Simulation summary

## WSSe (space group P-3m1)
optB86b-vdW results
volume: 19 Å³ per atom

## Ta2SiGe (space group Pmmm)
DFT (PBE) results
remark: without LO-TO splitting
highest zone-center phonon frequency: 340 cm⁻¹